DFT results

magnesium cadmium selenide MgCdSe2 [#115], native Se interstitial (Se_i), optimal growth conditions for forming the defect / r²SCAN+rVV10 with HSE06 band edges / formation energy E_f of the defect with charge +2 for a Fermi level at the top of the valence band 1.13 eV / formation energy E_f of the defect with charge +1 for a Fermi level at the top of the valence band 1.06 eV / formation energy E_f of the defect with charge 0 for a Fermi level at the top of the valence band 1.49 eV / formation energy E_f of the defect with charge -1 for a Fermi level at the top of the valence band 4.47 eV / formation energy E_f of the defect with charge -2 for a Fermi level at the top of the valence band 6.78 eV
Lu2Ti4O11 [C2/c], N on O's site, site 4e at 0 0.68 0.25, in the growth that favours it most / r²SCAN with HSE06 band edges (remark: further charges may be stable) / formation energy E_f of the defect with charge +3 for a Fermi level at the top of the valence band -2.45 eV / formation energy E_f of the defect with charge +2 for a Fermi level at the top of the valence band -0.98 eV / formation energy E_f of the defect with charge +1 for a Fermi level at the top of the valence band 0.79 eV / formation energy E_f of the defect with charge 0 for a Fermi level at the top of the valence band 2.53 eV / formation energy E_f of the defect with charge -1 for a Fermi level at the top of the valence band 4.23 eV